- TlO₂ in I4/mmm: r²SCAN formation energy -0.2 eV per atom
- Ag₄Cd₂Al₃ in R3m: GGA-PBEsol formation energy -0.1 eV per atom
- BiInSn₆Te₈ in Immm: r²SCAN formation energy -0.3 eV per atom
- Rb5Sc5In8O21 in P1: r2SCANh formation energy -2.4 eV per atom
- PbS in P4/ncc: r2SCANh formation energy -0.6 eV per atom [observed: PbS (Fm-3m): formation enthalpy = -100.4 kJ/mol, or -0.5203 eV/atom (298 K)]
- Sb2F3 in R3: r2SCAN+rVV10 formation energy -1.8 eV per atom
- LiCr₄N₅ in C2/m: r²SCAN formation energy -0.8 eV per atom
- PdSnTe₃ in Pnma: r2SCAN+rVV10 formation energy -0.3 eV per atom
- K2Ba2Te3 in I213: r2SCAN+rVV10 formation energy -1.7 eV per atom
- ZnMn(BO₃)₂ in R-3: r2SCAN+rVV10 formation energy -2.3 eV per atom
- Zr3Os3SiP2 in P-62m: r²SCAN formation energy -1.0 eV per atom
- Ca₃SbO in Pm-3m: r²SCAN formation energy -1.8 eV per atom
- LiAlTe2 in R3: r2SCAN+rVV10 formation energy -0.7 eV per atom
- Ba6BiAl(BO3)6 in R-3: r2SCAN+rVV10 formation energy -2.9 eV per atom
- Cs₃BAs₂ in C2/c: r2SCAN+rVV10 formation energy -0.6 eV per atom
- MgGeV₂O₈ in P-4: HSE formation energy -2.3 eV per atom
- ScFe₂Ge in I4/mmm: r²SCAN formation energy -0.1 eV per atom
- Sc₂TaC₂Br in P-3m1: r²SCAN formation energy -1.1 eV per atom
- Cu₅O in I4/mmm: r²SCAN formation energy -0.1 eV per atom
- Pt₄Si₇ in P6₃/mmc: r²SCAN formation energy -0.5 eV per atom
- B₂S₃ in Ama2: optB86b-vdW formation energy -0.4 eV per atom [observed: B2S3 (phase not stated): formation enthalpy = -239 kJ/mol, or -0.495 eV/atom]
- Ni₁₈TlAl₁₂Te₂ in P4/mmm: r²SCAN formation energy -0.5 eV per atom
- BiHf₇Si₇BO₃₂ in P-42m: r2SCAN+rVV10 formation energy -3.3 eV per atom
- Zr₆C₃Bi₂H₄ in R-3m: r²SCAN formation energy -0.8 eV per atom
- TlHf₂S₄ in P2₁/m: r²SCAN formation energy -1.6 eV per atom
- CaAg₂Cd₁₀ in Fmmm: r2SCAN+rVV10 formation energy -0.1 eV per atom
- W₃₅C₃₇ in Cm: r²SCAN formation energy -0.1 eV per atom
- Li2ZnSe2 in Pmm2: r2SCAN+rVV10 formation energy -1.1 eV per atom
- Sc3HfHgB7 in P-31m: r²SCAN formation energy -0.9 eV per atom
- CsSiCl₂F₃ in R3: r2SCAN+rVV10 formation energy -2.7 eV per atom
- Cs3GeTe3 in C2/c, no spin: r2SCAN+rVV10 formation energy -1.0 eV per atom
- Y₃GaS₂ in Immm: r²SCAN formation energy -1.8 eV per atom